crystal  case  method  remark  C_Q(¹⁷O) [MHz]  quadrupole asymmetry parameter η
InGaZnO4 (amorphous)  O atom (of a hydroxyl; neighbours In at 2.13 Å (which has 5 O), In at 2.19 Å (6 O); H at 0.979 Å; 0.98 Å from the defect) at interstitial H (charge +1; as a hydroxyl; nearest metals Zn at 2.3 Å, In at 2.5 Å, In at 2.6 Å, Ga at 2.8 Å and Zn at 3.0 Å)  LAK on r²SCAN geometries  such values missed their lab check; a learned potential made the glass; the sign means little, as η is near 1  -6.32  0.87